DFT results

r²SCAN+rVV10 gives Bi2GaLa5 [Pbam, no. 55] an electronic density of states N(E_F) with SO coupling of 0.80 per eV per atom. DFT-r2SCAN predicts that Pt4MnLa2Sb3 [P-4m2, no. 115] has a worst-axis resistivity scaling figure of merit ρ_0 × λ of 37.3 ×10⁻¹⁶ Ω m². DFT-HSE06 predicts that NbRb3Po4 [I-43m, no. 217] has a calculated E_g (direct) of 1.45 eV, a calculated E_g (with SOC) of 0.93 eV and a calculated spin-orbit-corrected direct band-gap energy of 0.93 eV. r²SCAN+rVV10 gives SnK2As2Se6 [P-3, no. 147] a heat of formation of -0.66 eV atom⁻¹.